Computed values

GGA-PBEsol run on Mn6In2CN (P4/mmm), biaxially strained by -1.5% in the (001) plane finished: DOS within ~0.2 eV of EF = 0.783 states/eV per atom, spin polarisation in the vicinity of the Fermi level = -30.38 %, largest atomic spin magnetic moment = 1.202 μB, mean biaxial stress (tension positive) = -7.995 GPa
GGA-PBEsol run on Zr2Ta3C5 (R-3m), -3.6% biaxial strain parallel to (0001), zero out-of-plane strain finished: DOS within ~0.2 eV of EF = 0.259 states/eV per atom, strain energy per atom = 73.42 meV atom⁻¹, mean biaxial stress (tension positive) = -30.20 GPa